{"formula": "Cu adatom on the Al/Cu-terminated (100) surface of C2/m CuAl", "case": "ideal surface cut, minimum-energy termination, setting with β = 125°", "xc": "RPBE", "remark": "not checked against measurements; a lower form of the defect may exist; this ideal face wouldn't be stable in equilibrium", "effective formation energy, measured from the perfectly stoichiometric bulk crystal at 300 °C [eV]": 0.68}
{"formula": "the Al adatom on Al/Pt-terminated fluorite PtAl2(110)", "case": "ideal cut", "xc": "RPBE", "remark": "not checked against measurements; this ideal face wouldn't be stable in equilibrium", "effective formation energy, measured from the perfectly stoichiometric bulk crystal at 300 °C [eV]": -0.37}
{"formula": "Ti adatom on Al-terminated Cmmm Al2Ti(001)", "case": "unreconstructed face with the lowest-energy terminating layer, indexed with a < b", "xc": "RPBE", "remark": "not checked against measurements; its lowest form is Ti on Al's site plus Al adatom; uses lower magnetic states in which it wasn't relaxed; this ideal face wouldn't be stable in equilibrium", "effective formation energy, measured from the perfectly stoichiometric bulk crystal at 300 °C [eV]": 0.68}
{"formula": "Y atom adsorbed on the Y termination of CrB-type YSi(010)", "case": "ideal bulk truncation, energetically most favorable termination", "xc": "PBEsol", "remark": "not checked against measurements; this ideal face wouldn't be stable in equilibrium", "effective formation energy, measured from the perfectly stoichiometric bulk crystal at 300 °C [eV]": 2.63}
{"formula": "RhAl (rhodium aluminide)", "sg": "Pm-3m, no. 221", "case": "Al vacancy (V_Al)", "xc": "r²SCAN", "remark": "this method missed its lab check on diffusion in compounds", "defect formation energy (effective), E_f^eff, for the on-stoichiometry crystal at 300 °C [eV]": 0.84}
{"formula": "Al2 Ca1", "sg": "Fd-3m, no. 227", "case": "Al self-interstitial (Al_i)", "xc": "PBEsol", "remark": "not checked against measurements", "defect formation energy (effective), E_f^eff, for the on-stoichiometry crystal at 300 °C [eV]": 2.98}
{"formula": "surface Si vacancy on Ru/Si-terminated RuSi(110) (CsCl structure)", "case": "unreconstructed", "xc": "PBEsol", "remark": "not checked against measurements", "effective formation energy, measured from the perfectly stoichiometric bulk crystal at 300 °C [eV]": 2.51}
{"formula": "the Si adatom on Si-terminated R-3m CaSi2(0001)", "case": "ideal cut, lowest-energy termination", "xc": "RPBE", "remark": "not checked against measurements; this ideal face wouldn't be stable in equilibrium", "effective formation energy, measured from the perfectly stoichiometric bulk crystal at 300 °C [eV]": 0.09}
{"formula": "Al3 Ru2", "sg": "I4/mmm, no. 139", "case": "Al self-interstitial (Al_i)", "xc": "RPBE", "remark": "not checked against measurements; uses lower magnetic states in which it wasn't relaxed", "defect formation energy (effective), E_f^eff, for the on-stoichiometry crystal at 300 °C [eV]": 4.82}
{"formula": "Ni adatom on Ni/Si-terminated fluorite NiSi2(331)", "case": "ideal bulk truncation, energetically most favorable termination", "xc": "RPBE", "remark": "not checked against measurements; which defect holds an off-stoichiometry is unsure; this ideal face wouldn't be stable in equilibrium", "effective formation energy, measured from the perfectly stoichiometric bulk crystal at 300 °C [eV]": 0.84}
{"formula": "Ni2Al3", "sg": "P-3m1", "case": "interstitial Ni", "xc": "RPBE", "remark": "not checked against measurements", "defect formation energy (effective), E_f^eff, for the on-stoichiometry crystal at 300 °C [eV]": 0.52}
{"formula": "silicon monovacancy on the mixed silicon–titanium termination of FeB-type TiSi(101)", "case": "ideal bulk truncation, energetically most favorable termination", "xc": "RPBE", "remark": "not checked against measurements", "effective formation energy, measured from the perfectly stoichiometric bulk crystal at 300 °C [eV]": 0.41}
{"formula": "HfSi2", "sg": "Cmcm", "case": "Hf on Si's site paired with one Si vacancy", "xc": "RPBE", "remark": "the same calculation in r2SCAN missed its lab check on diffusion in compounds", "defect formation energy (effective), E_f^eff, for the on-stoichiometry crystal at 300 °C [eV]": 3.62}
{"formula": "Zr_ad on Al/Zr-terminated L1_2-Zr3Al(111)", "case": "unreconstructed", "xc": "RPBE", "remark": "not checked against measurements; may include the magnetism of the slab's underside; uses lower magnetic states in which it wasn't relaxed", "effective formation energy, measured from the perfectly stoichiometric bulk crystal at 300 °C [eV]": 1.00}
{"formula": "Al3Ti", "sg": "I4/mmm", "case": "Ti on Al's site paired with one Al vacancy, D022 structure", "xc": "r²SCAN", "remark": "this method missed its lab check on diffusion in compounds; its lowest form is Ti vacancy plus 2 × Ti on Al's site; uses lower magnetic states in which it wasn't relaxed", "defect formation energy (effective), E_f^eff, for the on-stoichiometry crystal at 300 °C [eV]": 3.30}
{"formula": "the Zr adatom on Al/Zr-terminated L12 Al3Zr(111)", "case": "ideal cut", "xc": "r²SCAN", "remark": "not checked against measurements; its lowest form is Zr on Al's site plus Al adatom; uses lower magnetic states in which it wasn't relaxed", "effective formation energy, measured from the perfectly stoichiometric bulk crystal at 300 °C [eV]": 2.59}
{"formula": "adsorbed Ni atom on Al-terminated NiAl(111) (CsCl type)", "case": "ideal bulk truncation, energetically most favorable termination", "xc": "r²SCAN", "remark": "not checked against measurements; this ideal face wouldn't be stable in equilibrium", "effective formation energy, measured from the perfectly stoichiometric bulk crystal at 300 °C [eV]": -0.14}
{"formula": "Sc_ad on Al/Sc-terminated L1_2-Al3Sc(111)", "case": "unreconstructed", "xc": "r²SCAN", "remark": "not checked against measurements", "effective formation energy, measured from the perfectly stoichiometric bulk crystal at 300 °C [eV]": 1.62}
{"formula": "the Hf vacancy on Hf-terminated CuAl2-type Hf2Si(110)", "case": "top atoms shifted to the lowest form found in the cut's own cell", "xc": "PBEsol", "remark": "not checked against measurements; this form of the face wouldn't be stable in equilibrium", "effective formation energy, measured from the perfectly stoichiometric bulk crystal at 300 °C [eV]": 0.69}
{"formula": "Al3Ta (tantalum trialuminide)", "sg": "I4/mmm, no. 139", "case": "Al vacancy (V_Al), D0_22 structure", "xc": "RPBE", "remark": "the same calculation in r2SCAN missed its lab check on diffusion in compounds", "defect formation energy (effective), E_f^eff, for the on-stoichiometry crystal at 300 °C [eV]": 1.34}
{"formula": "Si adatom on a CrB-type ZrSi(111) surface terminated by both Si and Zr atoms", "case": "ideal bulk truncation, energetically most favorable termination", "xc": "r²SCAN", "remark": "not checked against measurements", "effective formation energy, measured from the perfectly stoichiometric bulk crystal at 300 °C [eV]": 0.45}
{"formula": "RhSi (rhodium monosilicide)", "sg": "P213, no. 198", "case": "Si vacancy (V_Si)", "xc": "PBEsol", "remark": "the same calculation in r2SCAN missed its lab check on diffusion in compounds", "defect formation energy (effective), E_f^eff, for the on-stoichiometry crystal at 300 °C [eV]": 1.32}
{"formula": "the Ca vacancy on Ca/Si-terminated CrB-type CaSi(001)", "case": "ideal cut", "xc": "RPBE", "remark": "not checked against measurements; its lowest form is Si vacancy plus Si on Ca's site; may not be converged with the cell's size; this ideal face wouldn't be stable in equilibrium", "effective formation energy, measured from the perfectly stoichiometric bulk crystal at 300 °C [eV]": 1.04}
{"formula": "W5Si3", "sg": "I4/mcm", "case": "Si on W's site paired with one W vacancy", "xc": "RPBE", "remark": "the same calculation in r2SCAN missed its lab check on diffusion in compounds", "defect formation energy (effective), E_f^eff, for the on-stoichiometry crystal at 300 °C [eV]": 2.39}
{"formula": "Pd2Si (dipalladium silicide)", "sg": "P-62m, no. 189", "case": "V_Pd–V_Si complex", "xc": "RPBE", "remark": "the same calculation in r2SCAN missed its lab check on diffusion in compounds; may depend on the cell's size; the crystal distorts easily, so it may depend on the cell", "defect formation energy (effective), E_f^eff, for the on-stoichiometry crystal at 300 °C [eV]": 2.01}
{"formula": "Al1 Hf1", "sg": "Cmcm, no. 63", "case": "Al vacancy (V_Al)", "xc": "PBEsol", "remark": "the same calculation in r2SCAN missed its lab check on diffusion in compounds", "defect formation energy (effective), E_f^eff, for the on-stoichiometry crystal at 300 °C [eV]": 2.23}
{"formula": "Au adatom on Au-terminated fluorite AuAl2(100)", "case": "ideal bulk truncation, energetically most favorable termination", "xc": "RPBE", "remark": "not checked against measurements; its lowest form is Al vacancy plus Al adatom plus Au adatom; this ideal face wouldn't be stable in equilibrium", "effective formation energy, measured from the perfectly stoichiometric bulk crystal at 300 °C [eV]": -0.02}
{"formula": "surface Zr vacancy on Al/Zr-terminated ZrAl(111) (CrB structure)", "case": "ideal bulk truncation, energetically most favorable termination", "xc": "PBEsol", "remark": "not checked against measurements; its lowest form is Al vacancy plus Al on Zr's site", "effective formation energy, measured from the perfectly stoichiometric bulk crystal at 300 °C [eV]": 0.77}
{"formula": "Ru2 Si1", "sg": "Pnma, no. 62", "case": "V_Ru–V_Si complex", "xc": "r²SCAN", "remark": "this method missed its lab check on diffusion in compounds; its lowest form is 2 × Ru vacancy plus Ru on Si's site; uses lower magnetic states in which it wasn't relaxed", "defect formation energy (effective), E_f^eff, for the on-stoichiometry crystal at 300 °C [eV]": 3.43}
{"formula": "Al3 Y1", "sg": "P63/mmc, no. 194", "case": "Y vacancy (V_Y)", "xc": "PBEsol", "remark": "the same calculation in r2SCAN missed its lab check on diffusion in compounds", "defect formation energy (effective), E_f^eff, for the on-stoichiometry crystal at 300 °C [eV]": 1.90}
{"formula": "Ti adatom on the mixed Si/Ti-terminated Ti5Si3(10-10) surface (Mn5Si3 structure)", "case": "ideal bulk truncation, energetically most favorable termination", "xc": "RPBE", "remark": "not checked against measurements; uses lower magnetic states in which it wasn't relaxed", "effective formation energy, measured from the perfectly stoichiometric bulk crystal at 300 °C [eV]": 0.43}
{"formula": "CoSi2", "sg": "Fm-3m", "case": "Co on Si's site paired with one Si vacancy", "xc": "PBEsol", "remark": "the same calculation in r2SCAN missed its lab check on diffusion in compounds; its lowest form is 2 × Si vacancy plus Co interstitial", "defect formation energy (effective), E_f^eff, for the on-stoichiometry crystal at 300 °C [eV]": 4.73}